DFT results

With HSE06, we obtain for an interstitial fluorine atom complexed with calcium on the zirconium site in monoclinic ZrO₂ [P2₁/c] (remark: Ca_Zr–F_i can rearrange into a lower defect) a total spin moment for q = -3 of 0 Bohr magnetons.